DFT-LDA predicts that polar orthorhombic (Pca21) HfO2 with Mg on 9.38% of the cation sites and compensating vacancies on 4.69% of the O sites (stress-free, one quasi-random Hf29Mg3O61 cell) (remark: not checked against measurements; uncertain, as one strain is very soft) has an isotropic aggregate bulk modulus, (KV + KR)/2 of 205 GPa and a Hill-averaged shear modulus of 71 GPa. B2GP-PLYP-D3(BJ)//ωB97X-D3(BJ) gives the gas-phase ion-pair formation e⁻ + AlCl(NMe3) → Al(NMe3)⁺ + Cl⁻ + e⁻ (remark: not checked against measurements) an Eth (thermochemical, 0 K) of 6.17 eV.